Simulation summary

r²SCAN-D4/SMD//B3LYP-D4 with 12 explicit outer waters run on reaction [ScF₂(H₂O)₄]⁺ + F⁻ ⇌ [ScF₃(H₂O)₃] + H₂O in aqueous solution (remark: the same calculation in ωB97M-V/SMD missed its lab check; the method's mean absolute error on like measurements is 1.9 log units) finished: decadic logarithm of the complexation constant at 25 °C = 1.2
harmonic transition-state theory on rev-vdW-DF2 run on the reaction CH* → C* + H* on W(110) (remark: this method missed its lab check on barriers) finished: log10 kf(200 °C) in s⁻¹ = 0.6, log10 kf(300 °C) in s⁻¹ = 2.8, log10 kf(400 °C) in s⁻¹ = 4.4, log10(k_rev/s⁻¹) at 300 °C, per site at unit coverages = 3.3
DFT (r2SCAN) run on a-InGaZnO (In:Ga:Zn = 1:3:2), Ga atom (bonded to 4 O; 3.93 Å from the defect) at interstitial H (charge -1; as H on metal; nearest metals Zn at 1.7 Å, Zn at 2.1 Å, Ga at 2.5 Å, In at 3.2 Å and Zn at 3.4 Å) (remark: not checked against measurements; a learned potential made the glass; usually not the lowest form at this charge; without the cell's charged background, about 0.2 eV higher per unit of positive charge; with the core hole its sign may differ) finished: ΔEB(Ga 1s, initial state) with respect to the pristine-film Ga average = -0.06 eV, initial-state Ga 1s core-level binding energy shift relative to the same atom in the defect-free structure = 0.00 eV
hybrid DFT (HSE06) run on ordered Hf₀.₅Zr₀.₅O₂ [No. 2], Ga_Zr, alloy with ordered site occupancies (remark: the host's gap may be too narrow; not checked against measurements) finished: trap level Et − Ev (-/+) = 1.17 eV, trap depth Ec − Et (-/+) = 4.27 eV
ωB97M-V/SMD//B3LYP-D4 run on INT2 on the aqueous-phase pathway for Si–N bond breaking by HF in the Si(NH₂)₂(OH)-NH₂ cluster model of silicon nitride, 3 further explicit waters, etchant at 1 mol/L, associative path; at this point: adduct finished: Wiberg bond order (WBO) of the silicon–nitrogen bond to the leaving group = 0.42, q_IAO(central Si) = 1.82 e, IAO charge on the leaving N = -0.78 e, new-bond Si–F Wiberg index = 0.49
ωB97M-V//ωB97X-D3(BJ) run on gaseous SiMe2F, name: fluorodimethylsilicon finished: root-mean-square radius of the excess electron's orbital at the optimized anion geometry = 1.9 Å
hybrid DFT (HSE06) run on O vacancy near the amorphous-Al₂O₃/bixbyite-In₂O₃(001) interface, at a depth of 0.0 Å from interface 1 in bixbyite In₂O₃ (remark: one site in one model; shallow levels aren't counted) finished: most stable charge state for EF at the bixbyite In₂O₃ VBM = 2 e, net charge of the most stable defect state when EF coincides with EC of bixbyite In₂O₃ = 0.00 e
r²SCAN-D4//ωB97X-D3(BJ) run on gas-phase DEA channel RuI₂(CO)₃ + e⁻ → RuI₂(CO)₂⁻ + CO (remark: not checked against measurements) finished: thermochemical threshold at 0 K = -1.74 eV
HSE06 on r²SCAN+rVV10 geometries run on a free-standing (001) film of 3 cation layers cut from monoclinic (P21/c) HfO2, bare (remark: not checked against measurements; it may have no barrier to the lower form; only metastable; the k-mesh can miss a band edge) finished: bulk-referenced EA on the higher-vacuum-level side of the slab = 2.92 eV, bulk-referenced electron affinity (lower-vacuum-level side) = 2.69 eV
scalar-relativistic r²SCAN run on F–Ru pair (neutral atoms, isolated), lowest state found, V(r)/(Z_1Z_2e²/4πε_0r) (remark: not checked against measurements) finished: V(r)/[Z₁Z₂e²/(4πε₀r)] at a separation of 0.5 Å = 0.0693, V(r)/[Z₁Z₂e²/(4πε₀r)] at a separation of 0.6 Å = 0.0448, V(r)/[Z₁Z₂e²/(4πε₀r)] at a separation of 0.7 Å = 0.0287, V(r)/[Z₁Z₂e²/(4πε₀r)] at a separation of 0.8 Å = 0.0187, V(r)/[Z₁Z₂e²/(4πε₀r)] at a separation of 0.9 Å = 0.0125, V(r)/[Z₁Z₂e²/(4πε₀r)] at a separation of 1 Å = 0.00827
DFT (r2SCAN) run on V_O near the interfaces of a HfO₂/SiO₂ bilayer on Si(001), in amorphous HfO₂, 2.7 Å from the first SiO₂/HfO₂ interface (interface 2), site coordinated by 3 Hf (remark: one site in one model; shallow levels aren't counted; a lower structure may be missing) finished: stable charge state q for EF = EV (Si) = 2 e, q(EF = EC), Si = 0.00 e
RPBE//rev-vdW-DF2 run on Si₂H₆ adsorbed on Mo(110) already carrying 6.2 I adatoms per square nanometre, A = 1.12 nm² (remark: the same calculation in rev-vdW-DF2 missed its lab check on clean surfaces; it may split as it lands) finished: E_ads (negative if bound) = 0.22 eV
PBE0-D3(BJ)//ωB97X-D3(BJ) run on gaseous Mo(OAc)3⁺, triplet, cation of: tris(acetato)molybdenum (remark: the singlet is spin-contaminated, so the true gap is probably about twice this) finished: ΔE_elec(singlet − triplet) = 0.39 eV
r²SCAN-D4//ωB97X-D3(BJ) run on gaseous WOBr, name: bromooxotungsten (remark: not checked against measurements; a ground state's spin is unsure) finished: adiabatic electron affinity Eea = 1.52 eV, negative-ion vertical detachment energy = 1.63 eV
r²SCAN + T-matrix and Boltzmann transport run on diamond-cubic Ge [No. 227], Znᵢ, 1 × 10²⁰ neutral defects per cubic centimeter (remark: this method missed its lab check; sensitive to a small gap between the defect's levels) finished: phonon thermal conductivity kph at room temperature for a Casimir length of 20 nm = 6.59 W/m·K, phonon thermal conductivity kph at room temperature for a Casimir length of 100 nm = 12.2 W/m·K, phonon thermal conductivity kph at room temperature for a Casimir length of 1000 nm = 19.8 W/m·K
RPBE ΔSCF on r²SCAN+rVV10 geometries run on clean Ir(111), N atom (bonded to 2 H, and to 2 Ir of the surface) of intact adsorbed NH2, surface coverage 0.98 nm⁻² finished: N 1s XPS peak position on a Fermi-referenced binding-energy scale calibrated with one measured line = 398.49 eV
PBE0-D3(BJ)//ωB97X-D3(BJ) run on gas-phase reaction Ru(TMM)(CO)₂ + Si₂H₆ → Ru(SiH₃)₂(TMM)(CO)₂, tmm: trimethylenemethane (remark: the same calculation in ωB97M-V missed its lab check on transition metals' reaction enthalpies; the bond is only partly broken in the product) finished: enthalpy change of the reaction at 298 K = -136.0 kJ/mol
rev-vdW-DF2 run on Al(C₂H₅)₃ on Cp-covered NiAl(110) (mixed Al/Ni termination, initially 1.8 Cp ligands per nm²), A = 1.64 nm² finished: net atoms-in-molecules (AIM) charge of the adsorbate = -0.24 e, adsorption-induced work function change = 0.10 eV, harmonic ν_max of the adsorbate = 2982 cm^-1
r²SCAN+rVV10 run on one Bi atom on free-standing monolayer 1H-MoSe2 with a vacancy of one Mo and all its six Se neighbours, where it lands, in a periodic sheet of 74 atoms finished: highest occupied level relative to vacuum on the atom side = -5.35 eV, E_LUMO − E_vac (atom side) = -5.15 eV
PBEsol on r²SCAN+rVV10 geometries run on Te in place of Hf at the 180° domain wall on (010) in polar orthorhombic (Pca21) Hf0.5Zr0.5O2, with the tetragonal pattern reversed and the polar layers in register, which is locally Pbca, cations ordered in planes that alternate along c, charge 0, defect at (0, 0, 0) of the non-polar parent's cell, one defect per 53 Å² of wall, wall moving with oxygen crossing the cation plane (remark: not checked against measurements) finished: easier-direction activation barrier for a domain-wall step across the defect = 0.689 eV, harder-direction activation barrier for a domain-wall step across the defect = 0.806 eV, ΔE_barrier for the DW to pass the defect, overall, easier direction = 0.844 eV, maximum cumulative energy rise as the domain wall passes the defect, harder direction = 0.871 eV, total barrier to moving the same area of domain wall with no defect present = 0.729 eV
PBEsol on rescaled r²SCAN geometries run on Ru [No. 194], free-standing (0001) nanofilm (thickness 1.07 nm), 5 layers of atoms, upper face decorated with ordered nitrogen adatoms (7.9 nm⁻²), J ∥ [112̄0], T = 300 K (remark: not checked against measurements) finished: Sharvin conductance per width GSh/W at a Fermi-level offset of -0.2 eV = 16.4 G₀/nm, Sharvin conductance per width GSh/W at a Fermi-level offset of -0.1 eV = 16.6 G₀/nm, Sharvin conductance per width GSh/W at a Fermi-level offset of +0.1 eV = 16.8 G₀/nm, Sharvin conductance per width GSh/W at a Fermi-level offset of +0.2 eV = 17.4 G₀/nm
detailed balance with unit sticking on r²SCAN+rVV10//rev-vdW-DF2 run on iPr-dad adsorbed on Si-terminated NiSi2(111), iPr-dad: 1,4-diisopropyl-1,4-diazabutadiene (remark: the same calculation in rev-vdW-DF2 missed its lab check on binding energies) finished: base-10 logarithm of the desorption rate constant in s⁻¹ at 200 °C = -11.7, base-10 logarithm of the desorption rate constant in s⁻¹ at 300 °C = -6.3, base-10 logarithm of the desorption rate constant in s⁻¹ at 400 °C = -2.6
transition-state theory with Eckart tunneling on r²SCAN-D4//ωB97X-D3(BJ) run on MoBr₃ + HBr abstraction channel of the gas-phase H + MoBr₄ reaction (remark: not checked against measurements) finished: common logarithm of the high-pressure limiting rate coefficient in cm³ molecule⁻¹ s⁻¹ at 100 °C = -9.0, common logarithm of the high-pressure limiting rate coefficient in cm³ molecule⁻¹ s⁻¹ at 200 °C = -9.1, common logarithm of the high-pressure limiting rate coefficient in cm³ molecule⁻¹ s⁻¹ at 300 °C = -9.2, common logarithm of the high-pressure limiting rate coefficient in cm³ molecule⁻¹ s⁻¹ at 400 °C = -9.2
r²SCAN-D4//ωB97X-D3(BJ) run on gas-phase dissociative ionization e⁻ + MeNH2 → CH3⁺ + NH2 + 2 e⁻, parent molecule: methylamine finished: thermochemical threshold at 0 K = 13.38 eV